First-principles data

With r2SCAN+rVV10, we obtain for the (001) surface of rammelsbergite (NiAs2) (Pnnm) (8.9 Å film) a density of states within about 0.2 eV of the Fermi level of 0.468 states/eV per atom. Calculations on the (11-20) surface of CuTiO2 (R-3m) (5.8 Å thick film) with DFT-PBEsol yield a density of states within about 0.2 eV of the Fermi level of 0.629 states/eV per atom. With DFT-PBEsol, we obtain for the (110) surface of LaIrP (I4_1md) (5.8 Å thick film) a density of states within about 0.2 eV of the Fermi level of 0.483 states/eV per atom. With DFT (LDA), we obtain for a (11-20)-oriented film of bismuth (Bi) (thickness ≈ 12 Å) (remark: doubtful) a density of states within about 0.2 eV of the Fermi level of 0.126 states/eV per atom. Calculations on the (111) surface of Ta3Cu (Pm-3m) (4.6 Å thick film) with DFT-PBE yield a density of states within about 0.2 eV of the Fermi level of 1.369 states/eV per atom. With DFT-PBE, we obtain for the (110) surface of PtInAl (F-43m) (11.0 Å thick film) (remark: doubtful) a density of states within about 0.2 eV of the Fermi level of 0.434 states/eV per atom. Calculations on CaBi2 (Cmcm) with DFT-PBE yield a density of states within about 0.2 eV of the Fermi level of 0.377 states/eV per atom. Calculations on a (110) film of TiAu (about 7 Å thick, with Pd for the outermost Au) with DFT-PBEsol yield a density of states within about 0.2 eV of the Fermi level of 1.172 states/eV per atom, a spin polarisation near the Fermi level of 17.14 % and a largest spin moment on one atom of 0.540 μB. Calculations on the (001) surface of ZrRuP (Pnma) (10.9 Å film) with DFT-PBE yield a density of states within about 0.2 eV of the Fermi level of 0.757 states/eV per atom. With DFT (LDA), we obtain for the (100) surface of TiGeSb (P4/nmm) (3.7 Å thick film) a density of states within about 0.2 eV of the Fermi level of 0.894 states/eV per atom. Calculations on the (100) surface of MnP-type chromium monophosphide (Pnma) (10.7 Å thick film) with DFT-PBE (remark: doubtful) yield a density of states within about 0.2 eV of the Fermi level of 0.844 states/eV per atom, a spin polarisation near the Fermi level of -10.25 % and a largest spin moment on one atom of 1.593 μB. Calculations on the (110) surface of ordered Cd0.5Zn0.5O (P4/mmm) (9.1 Å thick film) with DFT-PBEsol yield a density of states within about 0.2 eV of the Fermi level of 0.046 states/eV per atom. With DFT (r2SCAN), we obtain for the (010) surface of CoNiSi2 (Pmc2_1) (23.0 Å thick film) a density of states within about 0.2 eV of the Fermi level of 0.341 states/eV per atom. With DFT (LDA), we obtain for Ni3Sn (Pmmn) (remark: doubtful) a density of states within about 0.2 eV of the Fermi level of 0.611 states/eV per atom. Calculations on the (110) surface of B2 YCu (7.4 Å thick film) with DFT (r2SCAN) yield a density of states within about 0.2 eV of the Fermi level of 0.834 states/eV per atom. Calculations on the (001) surface of ordered Zr0.2Ti0.8N (I4/m) (6.5 Å thick film) with DFT-PBE yield a density of states within about 0.2 eV of the Fermi level of 0.463 states/eV per atom.